Task: estimate the DFT (PBEsol) result for randomly placed N vacancies in TiN [Fm-3m] (2.9 per 100 lattice sites, or 6% of the N sites).
Answer: density 5.44 g/cm³ and volume change from the perfect crystal with as many sites (uncertain by 0.5 points or more) -0.1 %